Q: What does r²SCAN give for NdB₄ in P4/mbm?
A: The interband ε2 (0.5 eV) is 55, the interband ε2 (0.75 eV) is 49, the interband ε2 (1 eV) is 31, the interband ε2 (1.25 eV) is 16, the interband ε2 (1.5 eV) is 9.9 and the interband ε2 (2 eV) is 7.8.

Task: estimate the r²SCAN result for Sn₃Rh₄La₂Ca in P4̄m2.
Answer: nearest neighbours (Rh–Sn) 2.61 Å, nearest neighbours (Ca–Rh) 2.78 Å and nearest neighbours (La–Rh) 3.39 Å

Task: estimate the HSE result for ULa₂Rb₂S₆ in C2/m.
Answer: computed least direct gap 2.75 eV

Task: estimate the r²SCAN result for Sc2Ru5GeB2 in P4/mbm.
Answer: mean Bader basin volume (Sc) 9.7 Å³, mean Bader basin volume (Ru) 16.4 Å³, mean Bader basin volume (Ge) 13.4 Å³ and mean Bader basin volume (B) 7.8 Å³

Task: estimate the r²SCAN result for Ca₂GeSi₂ in C2/m.
Answer: elastic constant (C44) 39.7 GPa, elastic constant (C55) 33.9 GPa, elastic constant (C66) 29.0 GPa, elastic constant (C15) -17.3 GPa, elastic constant (C25) 4.2 GPa and elastic constant (C35) -11.9 GPa

Task: estimate the r²SCAN result for Sc₂SiSe in P4/mmm.
Answer: interband ε2 (3 eV) 9.8 and interband ε2 (5 eV) 6.2

Q: What does r2SCAN+rVV10 give for Tb₂PrRb₃S₆ in C2/m?
A: The nearest neighbours (Tb–S) is 2.78 Å, the nearest neighbours (Pr–S) is 2.87 Å and the nearest neighbours (Rb–S) is 3.27 Å.

Task: estimate the r2SCAN with spin–orbit coupling result for C₁₀H₈N₆O₄Tl₂ in P2₁/c.
Answer: valence spin splitting 0.00 meV, valence spin splitting coefficient α 0.00 eV Å, conduction spin splitting 0.00 meV and conduction spin splitting coefficient α 0.00 eV Å

Q: What does r²SCAN give for RhOsLaB₂ in F222?
A: The plasma frequency is 2.89 eV, the rms Fermi velocity is 4.48 ×10⁵ m/s, the resistivity times mean free path is 27.4 ×10⁻¹⁶ Ω m², the lowest plasma frequency is 2.49 eV, the highest plasma frequency is 3.44 eV and the resistivity times mean free path along best axis is 19.2 ×10⁻¹⁶ Ω m².

Task: estimate the r²SCAN result for Au₂BaSi₂ in I4/mmm.
Answer: interband ε2 (0.5 eV) 29, interband ε2 (0.75 eV) 19, interband ε2 (1 eV) 14, interband ε2 (1.25 eV) 10, interband ε2 (1.5 eV) 12 and interband ε2 (2 eV) 13

Task: estimate the r²SCAN result for SnGeMoO₆ in P4₂nm.
Answer: Curie Weiss temperature -73 K

Task: estimate the r²SCAN result for CaMg4Si3 in P4/mmm (remark: metallic, and in good metals electrons carry most of the heat).
Answer: bulk over shear modulus 1.45, longitudinal sound speed 7.23 km/s, transverse sound speed 4.33 km/s, mean sound speed 4.79 km/s, Debye temperature 514 K and minimum lattice thermal conductivity 1.1 W/(m K)

Q: What does r²SCAN give for Al₅Ag₁₂La₂ in R3̄m?
A: The permittivity at 633 nm (ε1) is -9.4 and the permittivity at 633 nm (ε2) is 15.

Q: What does r2SCAN+rVV10 give for Tl₂NaBr₃ in Immm?
A: The energy of formation is -1.20 eV/atom.

Q: What does r²SCAN give for Ga₄Ir₅Mg in P4/mmm?
A: The interband ε2 (3 eV) is 13 and the interband ε2 (5 eV) is 6.9.

Q: What does r2SCAN+U give for CaTi2O(PO4)2 in Pnma?
A: The electron density of states mass is 19 m_e, the effective density of conduction states at 300 K is 2e+21 per cm³, the distance to the next conduction band of its spin is 0.00 eV, the distance to the conduction bottom of the other spin is 0.61 eV, the hole mass is 9.5 m_e and the hole density of states mass is 5.8 m_e.